DFT results

| Compound | Case | Method | Remark | Result |
|---|---|---|---|---|
| polar o-phase (Pca21) ZrO2 (001) film with 6 layers of metal ions and vacuum on both sides | polar axis ∥ c, 1×2 cell (53 Å²), OH⁻ adsorption on the (+) face and H⁺ adsorption on the (−) face, 2 each per cell | r2SCAN+rVV10 | not checked against measurements | mean bond length in cation layer 1 (counted from the polarization's positive face) 2.088 Å; mean bond length in cation layer 2 (counted from the polarization's positive face) 2.151 Å; mean bond length in cation layer 3 (counted from the polarization's positive face) 2.148 Å; mean bond length in cation layer 4 (counted from the polarization's positive face) 2.147 Å; mean bond length in cation layer 5 (counted from the polarization's positive face) 2.161 Å; mean bond length in cation layer 6 (counted from the polarization's positive face) 2.091 Å |
| substrate-free (001) film of beta-Ga2O3 (C2/m) made up of 6 cationic layers | indexing cell 12.2 × 3.0 × 5.8 Å, biaxial strain: +2%, adsorbates: none | r2SCAN+rVV10 | not checked against measurements | mean bond length in cation layer 1 (counted from the surface, mean of both faces) 1.850 Å; mean bond length in cation layer 2 (counted from the surface, mean of both faces) 1.884 Å; mean bond length in cation layer 3 (counted from the surface, mean of both faces) 1.939 Å |
| a free-standing (210) film of 5 cation layers cut from antipolar orthorhombic (Pbca) HfO2 | indexed on a 10.0 × 5.2 × 5.0 Å cell, bare | r2SCAN+rVV10 | not checked against measurements | mean bond length in cation layer 1 (counted from the face with the higher vacuum level) 2.040 Å; mean bond length in cation layer 2 (counted from the face with the higher vacuum level) 2.135 Å; mean bond length in cation layer 3 (counted from the face with the higher vacuum level) 2.129 Å; mean bond length in cation layer 4 (counted from the face with the higher vacuum level) 2.128 Å; mean bond length in cation layer 5 (counted from the face with the higher vacuum level) 2.061 Å |
| self-standing CeO2(110) film of 8 cationic layers derived from the bulk Fm-3m fluorite structure | 42 Å² surface cell, 1 × (one O swapped for 2 F) on each of the top and bottom faces | r2SCAN+rVV10 | not checked against measurements | mean bond length in cation layer 1 (counted from the surface, mean of both faces) 2.259 Å; mean bond length in cation layer 2 (counted from the surface, mean of both faces) 2.343 Å; mean bond length in cation layer 3 (counted from the surface, mean of both faces) 2.350 Å; mean bond length in cation layer 4 (counted from the surface, mean of both faces) 2.350 Å |
| (110)-cut slab of B1-ZnO (Fm-3m) with 12 cationic layers and vacuum on both sides | pristine surface | r2SCAN+rVV10 | not checked against measurements | mean bond length in cation layer 1 (counted from the surface, mean of both faces) 2.072 Å; mean bond length in cation layer 2 (counted from the surface, mean of both faces) 2.105 Å; mean bond length in cation layer 3 (counted from the surface, mean of both faces) 2.133 Å; mean bond length in cation layer 4 (counted from the surface, mean of both faces) 2.127 Å; mean bond length in cation layer 5 (counted from the surface, mean of both faces) 2.131 Å; mean bond length in cation layer 6 (counted from the surface, mean of both faces) 2.130 Å |
| free-standing (-111) slab of monoclinic (P21/c) Hf0.5Zr0.5O2 with 8 cation layers | alternating Hf and Zr planes, bare surfaces | r2SCAN+rVV10 | not checked against measurements | mean bond length in cation layer 1 (counted from the face with the higher vacuum level) 2.115 Å; mean bond length in cation layer 2 (counted from the face with the higher vacuum level) 2.134 Å; mean bond length in cation layer 3 (counted from the face with the higher vacuum level) 2.134 Å; mean bond length in cation layer 4 (counted from the face with the higher vacuum level) 2.134 Å; mean bond length in cation layer 5 (counted from the face with the higher vacuum level) 2.134 Å; mean bond length in cation layer 6 (counted from the face with the higher vacuum level) 2.133 Å |
| unsupported (100) slab of rutile TiO2 (space group P42/mnm) containing 6 cation layers | (2×2) cell, 3 HF(ads)/54 Å² on each side | r2SCAN+rVV10 | not checked against measurements | mean bond length in cation layer 1 (counted from the surface, mean of both faces) 1.906 Å; mean bond length in cation layer 2 (counted from the surface, mean of both faces) 1.945 Å; mean bond length in cation layer 3 (counted from the surface, mean of both faces) 1.950 Å |
| a free-standing (100) film of 8 cation layers cut from rock salt (Fm-3m) MgO | 2×2 cell, with 1 × (O added as a peroxide) on each face per 35 Å² cell | r2SCAN+rVV10 | not checked against measurements | mean bond length in cation layer 1 (counted from the surface, mean of both faces) 2.096 Å; mean bond length in cation layer 2 (counted from the surface, mean of both faces) 2.092 Å; mean bond length in cation layer 3 (counted from the surface, mean of both faces) 2.095 Å; mean bond length in cation layer 4 (counted from the surface, mean of both faces) 2.093 Å |
| a free-standing (0001) film of 8 cation layers cut from α (corundum, R-3c) Al2O3 | indexed on a 4.8 × 4.8 × 13.0 Å cell, with 1 H2O taken up on each face per 20 Å² cell | r2SCAN+rVV10 | not checked against measurements | mean bond length in cation layer 1 (counted from the surface, mean of both faces) 1.820 Å; mean bond length in cation layer 2 (counted from the surface, mean of both faces) 1.898 Å; mean bond length in cation layer 3 (counted from the surface, mean of both faces) 1.899 Å; mean bond length in cation layer 4 (counted from the surface, mean of both faces) 1.898 Å |
| Pbcn GeO2 (100) slab model (α-PbO2 prototype, 4 cation layers, no substrate) | 4.3 x 5.3 x 4.8 Å reference cell for hkl, uncovered surfaces | r2SCAN+rVV10 | not checked against measurements | mean bond length in cation layer 1 (counted from the surface, mean of both faces) 1.837 Å; mean bond length in cation layer 2 (counted from the surface, mean of both faces) 1.886 Å |
| wurtzite AlN (11-20) slab model (space group P63mc, 10 cation layers, no substrate) | pristine surface | r2SCAN+rVV10 | not checked against measurements | mean bond length in cation layer 1 (counted from the surface, mean of both faces) 1.807 Å; mean bond length in cation layer 2 (counted from the surface, mean of both faces) 1.883 Å; mean bond length in cation layer 3 (counted from the surface, mean of both faces) 1.893 Å; mean bond length in cation layer 4 (counted from the surface, mean of both faces) 1.887 Å; mean bond length in cation layer 5 (counted from the surface, mean of both faces) 1.888 Å |